First-principles data

compound; symmetry; method; result
Cs₄SnO₄; No. 114; DFT (r2SCAN); calculated min. direct gap 3.18 eV
OsAl₂; No. 70; HSEsol; calculated band gap 1.07 eV
MnTa2Si4N9; P3m1; DFT (r2SCAN); "D_calc 6.44 g cm⁻³; E_hull (compound itself excluded from the hull) 127 meV atom⁻¹; cohesive energy per atom 6.16 eV/atom; density of states at the Fermi level 0.14 per eV per atom"
CsSnCl₃; No. 160; r2SCAN+rVV10; ΔHf -1.70 eV/atom